Computed values

Crystal	Symmetry	System	Method	Result
2H-germanium	-	ε_[11-20] = -0.5%, uniaxial	Tersoff (force field)	E_strained − E_unstrained 0.253 meV/atom; applied uniaxial stress (σ > 0 for tension) -0.717 GPa
AlBN2	No. 8	under biaxial strain of +1.6% in the (100) plane, other dimensions fixed	LDA	E_strained − E_unstrained 10.37 meV/atom; average of the two in-plane principal stresses (tension taken as positive) 11.40 GPa